Simulation summary

When pyrite-type osmium(IV) sulfide (space group Pa$\bar{3}$) is calculated with DFT (r2SCAN), the bulk modulus is 210 GPa.